At the r2SCAN+rVV10 level, TiHfGe2 (P-6m2) (remark: doubtful: it includes the strain energy of another functional's geometry) shows a formation energy of -0.41 eV/atom.